Computed values

[PBE] YTaO4 (P-4m2, tetragonal) (remark: doubtful): effective mass of electrons = 0.69 m0
[PBEsol] Cd2Zn2SeSTe2 (P3m1): effective mass of electrons = 0.09 m0
[PBEsol] rhombohedral BiFeO3 (R3c, rhombohedral), +1.5% (0001) biaxial strain, out-of-plane dimension fixed (remark: doubtful): effective mass of electrons = 5.52 m0
[PBEsol] Li2AsTaO6 (R3, rhombohedral): effective mass of electrons = 0.90 m0